Simulation summary

## LaAuGa2 (R-3m), -3% biaxial strain in the (0001) plane
AM05 results
mean atomic volume: 21 Å³/atom

## V2MoAu (P4/mmm), on the lattice of Ti2MoAu
HSE06 hybrid DFT results
average DOS within approximately ±0.2 eV of the Fermi level: 0.875 states/eV per atom
avg. Fermi velocity vF: 3.128 10⁵ m/s